r2SCAN+rVV10 gives a surface Ge atom (bonded to 4 Ge, and to Mo of the adsorbate; 1.8 Å below the adsorbate-free surface's top heavy atom) beside the adsorbed product of the step MoO2Cl2 → MoO2Cl* + Cl* on bare Ge(100), with buckled dimers (p(2×2)) (coverage 0.78 per nm²) (remark: the product may have lower forms) a shortest Ge–Ge bond of 2.47 Å, a largest bonded Ge–Ge distance of 2.54 Å and a germanium–molybdenum bond distance to the adsorbate of 2.82 Å.